At the HISS level, orthorhombic ordered Sc₀.₂₅Al₀.₇₅N in No. 38 (remark: doubtful: the cell and its end members may not have kept one structure) shows a mixing energy relative to AlN and ScN in the P42/mnm structure of 78.10 meV per atom. According to LDA, orthorhombic ordered Sc₀.₇₅Al₀.₂₅N in No. 38 (remark: doubtful: the cell and its end members may not have kept one structure) has a mixing energy relative to AlN and ScN in the P42/mnm structure of 67.17 meV per atom.